Computed values

Q: What does DFT (r2SCAN) give for H at the Σ11 (113)[1-10] symmetric tilt grain boundary in fcc Al (interstitial, 1.08 solute atoms per nm²)?
A: The d_min(H-Al) is 1.74 angstrom and the segregation-induced normal expansion of the grain boundary, relative to the undecorated boundary is 0.03 angstrom.

Q: What does LAK on r2SCAN geometries give for an O atom (bonded to 1 In, 1 Ga and 1 Zn; 3.68 Å from the defect) at interstitial H (charge +1; as a hydroxyl; nearest metals Zn at 2.3 Å, Ga at 2.5 Å, Zn at 2.5 Å, In at 2.6 Å and Zn at 2.9 Å) in amorphous In-Ga-Zn-O (In:Ga:Zn = 1:1:4) (remark: such values missed their lab check; a learned potential made the glass; includes a lasting rearrangement of the glass)?
A: The ¹⁷O C_Q is 4.64 MHz.

Q: What does PBE0-D3(BJ)//ωB97X-D3(BJ) give for the gas-phase dissociative electron attachment e⁻ + SiH2(OtBu) → SiH(OtBu)⁻ + H (remark: not checked against measurements)?
A: The thermochemical threshold E_th(0 K) is 1.93 eV.

Q: What does r2SCAN+rVV10 give for layered hexagonal Al0.67Sc0.33N alloyed with Lu (12.5% of the cation sublattice), flat layers imposed (stress-free, one quasi-random Al26Sc16Lu6N48 cell) (remark: not checked against measurements)?
A: The unit-cell edge length a is 3.498 angstrom and the cell length c is 4.390 angstrom.

Task: estimate the DFT (r2SCAN) result for Al solute in trigonal W2C in P-31m (rich limits set by the pure elements or spontaneous vacancies, ignoring other compounds) (remark: not checked against measurements).
Answer: activation energy for interstitial diffusion at equilibrium under W-rich conditions, referenced to the most stable site 5.62 eV and activation energy for interstitial diffusion at equilibrium under C-rich conditions, referenced to the most stable site 5.66 eV

Q: What does optB88-vdW//PBE0-D3(BJ) give for the gas-phase reaction Al(N(CH3)2)2Cp → AlCp + CH3N(CH3)N(CH3)CH3 (remark: not checked against measurements)?
A: The reaction enthalpy at 298 K is 249.2 kJ/mol.

Q: What does rev-vdW-DF2 give for the reaction AlH(N(CH3)3)* → Al(N(CH3)3)* + H* on Al-terminated RuAl(100)?
A: The length of the breaking Al-H bond in the transition state is 3.29 angstrom, the imaginary frequency of the transition state (magnitude, rigid slab) is 386 1/cm, the q_ads(TS), net Bader charge is -0.94 e and the zero-point energy contribution to the forward activation barrier is -0.09 eV.

Task: estimate the RPBE-D3//r2SCAN+rVV10 result for In(CH3)3/In0.5Ga0.5As(110) (clean surface) (coverage 0.69 per nm², intact) (remark: the same calculation in r2SCAN+rVV10 missed its lab check; partly dissociated, with a bond stretched by over 18%; the alloy is an ordered stand-in).
Answer: binding energy to the surface (negative if bound) -1.15 eV